According to LAK on r²SCAN geometries, an O atom (bonded to 2 In and 2 Zn; 3.88 Å from the defect) at interstitial H (charge +1; as a hydroxyl; nearest metals Ga at 2.3 Å, In at 2.5 Å, In at 2.8 Å, In at 3.1 Å and Zn at 3.2 Å) in a-InGaZnO4 (cooling rate 3 K/ps) (remark: such values missed their lab check; a learned potential made the glass) has a C_Q (e²qQ/h) of ¹⁷O of 1.12 MHz.
At the LAK on r²SCAN geometries level, an O atom (neighbours Zn at 1.88 Å (which has 4 O), Zn at 2.14 Å (4 O), In at 2.16 Å (6 O), In at 2.23 Å (5 O); 2.4 Å from the defect) at interstitial H (charge -1; as H on metal; nearest metals Zn at 1.8 Å, In at 1.9 Å, In at 2.8 Å, Zn at 3.1 Å and Ga at 3.3 Å) in amorphous multicomponent oxide with In, Ga and Zn cations in a mole ratio of 3:1:2 (remark: such values missed their lab check; a learned potential made the glass; usually not the lowest form at this charge) shows a C_Q (e²qQ/h) of ¹⁷O of 2.39 MHz and a η_Q of 0.46.